First-principles data

Formula; Symmetry; Theory; ΔE_f [eV/atom]
CaHgCl3; R3c; DFT-PBEsol; -1.5
Cu3Sb2P4; P-43m; DFT-PBEsol; 0.4
ScIn3O6; Cm; DFT-PBEsol; -2.0
Al3PAs2; P3m1; DFT-PBE; -0.5